crystal; system; theory; remark; harmonic wavenumber [cm^-1]
α-cristobalite SiO2(101) surface with 4.9 single silanol groups per nm²; band of the Si-O stretch of OH bonded to Hf and Si (one mode per cell) at the reacting site after the step O-H* + Hf(OMe)4 → O-Hf(OMe)3* + MeOH, in-plane cell area of 1.6 nm²; rev-vdW-DF2; "such values missed their lab check in r2SCAN+rVV10; the product may have lower forms"; 822